DFT results

At the r²SCAN+rVV10 level, a freestanding (001)-oriented monoclinic HfO2 (P21/c) thin film with a thickness of 6 cation layers (2×1 cell, bare, doped with 1 Mg for Hf and 1 O vacancy per 53 Å² cell, dopants in the outermost cation layer) (remark: not checked against measurements) shows a mean change on doping in the bond vectors of cation layer 1 (counted from the face near the dopants) of 0.69 Å, a mean change on doping in the bond vectors of cation layer 2 (counted from the face near the dopants) of 0.16 Å, a mean change on doping in the bond vectors of cation layer 3 (counted from the face near the dopants) of 0.05 Å, a mean change on doping in the bond vectors of cation layer 4 (counted from the face near the dopants) of 0.02 Å, a mean change on doping in the bond vectors of cation layer 5 (counted from the face near the dopants) of 0.01 Å and a mean change on doping in the bond vectors of cation layer 6 (counted from the face near the dopants) of 0.01 Å. At the r²SCAN+rVV10 level, a free-standing (100) film of 6 cation layers cut from polar orthorhombic (Pca21) ZrO2 (polar axis c, 1×2 cell, bare, doped with 2 Dy for Zr and 1 O vacancy per 51 Å² cell, dopants in the middle layers) (remark: not checked against measurements; the doped film is only metastable) shows a mean change on doping in the bond vectors of cation layer 1 (counted from the surface, mean of both faces) of 0.18 Å, a mean change on doping in the bond vectors of cation layer 2 (counted from the surface, mean of both faces) of 0.23 Å and a mean change on doping in the bond vectors of cation layer 3 (counted from the surface, mean of both faces) of 0.24 Å. At the r²SCAN+rVV10 level, a freestanding (-111)-oriented monoclinic HfO2 (P21/c) thin film with a thickness of 6 cation layers (bare, doped with 1 Ba for Hf and 1 O vacancy per 44 Å² cell, dopants in the outermost cation layer) (remark: not checked against measurements) shows a mean change on doping in the bond vectors of cation layer 1 (counted from the face near the dopants) of 0.55 Å, a mean change on doping in the bond vectors of cation layer 2 (counted from the face near the dopants) of 0.08 Å, a mean change on doping in the bond vectors of cation layer 3 (counted from the face near the dopants) of 0.02 Å, a mean change on doping in the bond vectors of cation layer 4 (counted from the face near the dopants) of 0.01 Å, a mean change on doping in the bond vectors of cation layer 5 (counted from the face near the dopants) of 0.00 Å and a mean change on doping in the bond vectors of cation layer 6 (counted from the face near the dopants) of 0.01 Å.